Simulation summary

At the r2SCAN+rVV10 level, an unsupported 3-cation-layer HfO₂ (111) slab cleaved from the monoclinic P21/c phase (bare) (remark: not checked against measurements) shows a mean bond length of O bound to 2 cations (at the surface) of 1.99 Å, a mean Bader charge of O bound to 2 cations (at the surface) of -1.26 e, a mean bond length of O bound to 3 cations (at the surface) of 2.14 Å, a mean Bader charge of O bound to 3 cations (at the surface) of -1.33 e, a mean bond length of O bound to 4 cations (at the surface) of 2.20 Å and a mean Bader charge of O bound to 4 cations (at the surface) of -1.34 e.
At the RPBE-D3//r2SCAN+rVV10 level, EtSH adsorbed on amorphous Si2N2O with 1.7 NH2, 3.4 OH and 3.4 NH per nm² (coverage 0.85 per nm², intact) (remark: not checked against measurements; one small patch, and a learned potential made the glass; the surface is metastable, as it has a lower form) shows an adsorption energy (negative if bound) of -0.57 eV.
According to r2SCAN+rVV10, a rearranged form of amorphous InGaZnO4 with OH, after adsorbing 0.9 HCl per nm² (1.16 nm² cell) (remark: a rebuilt layer, which a real surface needn't reach; one patch of a glass that a learned potential made) has a highest occupied level of the slab's upper half (relative to vacuum) of -6.74 eV and a lowest unoccupied level of the slab's upper half (relative to vacuum) of -4.66 eV.
According to transition-state theory with Eckart tunneling on ωB97M-V//ωB97X-D3(BJ), the vapor-phase ligand metathesis of SiH₂Cl₂ with Al(CH₃)₃ giving SiH₂ClCH₃ and Al(CH₃)₂Cl (remark: not checked against measurements) has a log10 of the rate constant in cm³ molecule⁻¹ s⁻¹ (100 °C, high-pressure limit) of -24.0, a log10 of the rate constant in cm³ molecule⁻¹ s⁻¹ (200 °C, high-pressure limit) of -22.1, a log10 of the rate constant in cm³ molecule⁻¹ s⁻¹ (300 °C, high-pressure limit) of -20.8 and a log10 of the rate constant in cm³ molecule⁻¹ s⁻¹ (400 °C, high-pressure limit) of -19.9.
According to r2SCAN on HSE06 geometries, the P(Al) defect in wurtzite AlN in P6₃mc, hexagonal (charge +1, spin 1/2, about Cs symmetry) (remark: this charge is never the stable one) has a net spin on all the Al atoms of 0.21 electrons, a net spin on all the N atoms of 0.42 electrons and a net spin on all the P atoms of 0.37 electrons.
According to HSE06-D3(BJ)//r2SCAN+rVV10 with a ωB97M-V cluster correction, the etch step (*O)3Si(OH) + HF(g) + H2O(g) → (*O)3SiF + H2O(g) + H2O(g) (HF replacing OH, with H2O as the proton's relay) on amorphous SiO2 with 1.4 free OH per nm² (at the Si that starts bonded to O at 1.62, O at 1.64, O at 1.64 and O at 1.66 Å, whose 1.62 Å bond breaks, 1.45 nm² cell) (remark: r2SCAN+rVV10 missed its lab check on barriers; a lower adsorbed state, with the proton already passed, may exist; one patch of a glass that a learned potential made; one site of one small amorphous model; other bonds change too; the surface is metastable, as it has a lower form) has an activation barrier (from the adsorbed state) of 0.66 eV.
At the DFT (LDA) level, a 5-layer stack of WSe2 in AbA CaC AbA BcB CbC stacking (sites lettered from the bottom, anions in capitals) (remark: not checked against measurements; the LDA lacks long-range dispersion) shows an interlayer binding energy (per interface) of 12.69 meV/Å².
According to r2SCAN+rVV10//rev-vdW-DF2, the elementary step SiCH₃* + H* → CH₄* + Si* on NiSi(111) with mixed Ni/Si termination (remark: the same calculation in rev-vdW-DF2 missed its lab check) has an activation barrier from the separately adsorbed reactants of 2.40 eV.
At the optB88-vdW//rev-vdW-DF2 level, HF adsorbed on Si-terminated Mo3Si(110) (remark: the same calculation in rev-vdW-DF2 missed its lab check on binding energies) shows a harmonic free energy of adsorption at 10 Pa (200 °C) of 0.69 eV, a harmonic free energy of adsorption at 10 Pa (300 °C) of 0.88 eV and a harmonic free energy of adsorption at 10 Pa (400 °C) of 1.07 eV.
According to harmonic transition-state theory on r2SCAN+rVV10//rev-vdW-DF2, the reaction cyclo[C(CH3)(Si)CHCHCHCH]* → (MeCp)* + Si* on Si-terminated PtSi(011) (axes b < a < c) (remark: the same calculation in rev-vdW-DF2 missed its lab check on barriers) has a log10 of the forward rate constant in s⁻¹ (200 °C) of 4.5, a log10 of the forward rate constant in s⁻¹ (300 °C) of 6.3, a log10 of the forward rate constant in s⁻¹ (400 °C) of 7.6 and a log10 of the backward rate constant in s⁻¹ (300 °C, per site at unit coverages) of 4.7.
According to r2SCAN+rVV10, planar-constrained hexagonal h-AlN with 4.17% of the cations replaced by Mg and 4.17% by Zr (stress-free, one quasi-random Al44Mg2Zr2N48 cell) has a volume per cation site of 19.95 Å³ and a c/a ratio of 1.258.
At the hybrid DFT (HSE06) level, an O vacancy near the interface of Al2O3 on Si(001) (1.4 Å into the amorphous Al2O3 from interface 1, the upper (001) face of Si against Al2O3, at a site bonded to 2 Al + 1 Si) (remark: one site in one model; a lower structure may be missing; this method missed its lab check; includes rebonding) shows a vertical level above valence band of Si (charge +2 to +1) of 0.42 eV, a relaxation energy after the vertical transition (charge +2 to +1) of 0.43 eV and a mass-weighted displacement ΔQ between the charge states (+2/+1) of 5.5 amu^½ Å.
According to r2SCAN+rVV10, a wurtzite-phase Al₀.₆₇Sc₀.₃₃N (0001) layer between two grounded Hf-terminated HfN (111) contacts (8 cation planes thick, ordered alloy with zigzag chains of the rarer cation, rock-salt HfN strained to fit the film, abrupt single-domain model, planes counted from the interface that the polarization points away from) (remark: not checked against measurements) has a mean cation Bader charge in cation plane 7 of 2.22 e and a mean cation Bader charge in cation plane 8 of 1.49 e.
According to TASK on r2SCAN+rVV10 geometries, a tetragonal PbTiO₃(001) film (space group P4mm) between two short-circuited SrO-terminated SrRuO₃(001) electrodes (17 cation planes thick, ending in TiO2, at -2% biaxial strain, cubic perovskite SrRuO3 strained to fit the film, abrupt single-domain model) (remark: not checked against measurements; sensitive to spin; carriers spilled into the film in r2SCAN+rVV10, so barriers and fields reflect a pinned band edge, not the interface) has an out-of-plane electric field in the film (negative if it opposes the polarization) of -7.9 MV/cm.
At the RPBE//rev-vdW-DF2 level, RuOF₃/Ru(0001) (remark: the same calculation in rev-vdW-DF2 missed its lab check) shows an adsorption energy (negative if bound) of -3.10 eV and a formation energy (against Ru(s), HF(g), H2O(g) and H2(g)) of 1.10 eV.
At the optB88-vdW//rev-vdW-DF2 level, N₂/Co(0001) (remark: the same calculation in rev-vdW-DF2 missed its lab check on binding energies) shows a harmonic free energy of adsorption at 10 Pa (200 °C) of 0.52 eV, a harmonic free energy of adsorption at 10 Pa (300 °C) of 0.74 eV and a harmonic free energy of adsorption at 10 Pa (400 °C) of 0.95 eV.